## amorphous InGaZnO_x (In/Ga/Zn molar ratio 1/3/6), O atom (bonded to 1 In, 1 Ga and 1 Zn; 3.25 Å from the defect) at an O vacancy holding one H (charge +1; as H on metal; the missing O was bonded to 1 In, 1 Ga and 1 Zn; nearest metals Ga at 2.0 Å, Zn at 2.3 Å, In at 2.7 Å, Zn at 3.3 Å and Zn at 3.5 Å)
DFT (r2SCAN) results
remark: not checked against measurements; a learned potential made the glass; includes a lasting rearrangement of the glass; without the cell's charged background, about 0.2 eV higher per unit of positive charge; with the core hole its sign may differ
initial-state O 1s core-level binding energy shift relative to the O average in the defect-free film: -0.70 eV
initial-state contribution to the O 1s binding energy shift, referenced to the same atom with no defect present: -0.04 eV

## transition state of the gas-phase reaction Ru(tmm)(CO)2 + Si(NH2)(OSiH3)3 → RuH(NHSi(OSiH3)3)(tmm)(CO)2, triplet path; second reactant: a molecular model of an amino group on oxide; surface modeled: silicon oxynitride; tmm: trimethylenemethane
ωB97X-D3(BJ) results
bond-breaking H···N distance: 1.54 Å
Mayer bond order for the H-N bond being cleaved: 0.35
distance between the Ru and H atoms of the bond being made: 1.66 Å
Mayer bond order of the incipient Ru···H bond: 0.55
distance between the Ru and N atoms of the bond being made: 2.08 Å
Mayer bond order of the incipient Ru···N bond: 0.50

## Nb_Ti defect in a free-standing TiS3 monolayer
rev-vdW-DF2 results
remark: a lower bound, as the guest's own compounds aren't counted; not checked against measurements
formation energy of the neutral defect, Ti-rich, relative to body-centred cubic Nb: 0.65 eV
formation energy of the neutral defect, S-rich, relative to body-centred cubic Nb: -3.51 eV

## beta-silicon nitride, Os(Si) defect, net spin 1 μB at charge -1 and 0 μB at charge -2, in a metastable form at charge -1
DFT (r2SCAN) results
remark: one charge is never the lowest (negative U); the spin is unsure; such values missed their lab check
E(q = -1, R_eq of q = -2) − E(q = -1, R_eq of q = -1): 0.68 eV
Huang–Rhys factor S for relaxation in charge state -1 from the geometry of charge state -2: 18
effective vibrational energy ħΩ of the charge -1 state along the -1/-2 configuration coordinate: 28 meV
E(q = -2, R_eq of q = -1) − E(q = -2, R_eq of q = -2): 0.77 eV
Huang–Rhys factor S for relaxation in charge state -2 from the geometry of charge state -1: 21
effective vibrational energy ħΩ of the charge -2 state along the -1/-2 configuration coordinate: 30 meV